First-principles data

Crystal  Space group  Case  Method  Remark  Result  experimental value
Zr4V2C3  P31m  -  SevenNet-l3i5 (machine-learned potential)  doubtful: the cell is unstable against strain in DFT  incompressibility 133 GPa  -
SrLaPt2Sb2  P-3m1  -  DFT-PBEsol  -  formation enthalpy -1.06 eV per atom  -
rhombohedral Sc<sub>2</sub>In<sub>2</sub>AlN<sub>5</sub>  No. 166  -  DFT (LDA)  doubtful: it includes the strain energy of another functional's geometry  formation enthalpy -1.18 eV per atom  -
zinc-blende GaN  F-43m  at 3 GPa  DFT-r2SCAN  -  incompressibility 209 GPa  GaN (wurtzite, P63mc) at ambient pressure: bulk modulus = 204 GPa